DFT results

We ran r²SCAN on the (001) facet of ordered BeSn0.5Si0.5P2 in No. 82 and found that its surface formation energy is 1.21 J m-2.
When the (110) facet of ZrRuPo in No. 216 is calculated with r²SCAN, the surface formation energy is 1.22 J m-2.